DFT results

SrLaMgRuO6 (space group P2_1, #4) by r2SCAN meta-GGA => largest atomic moment 1.52 μB, magnetisation 0.00 T, lead of parallel spins over the best other order -31 meV per magnetic atom